[HSE] rhombohedral Rh5Sn [R32]: calculated band gap = 0.00 eV
[DD-r2SCANH] tetragonal Bi2VSbO8 [I-4], at 5 GPa: calculated band gap = 3.75 eV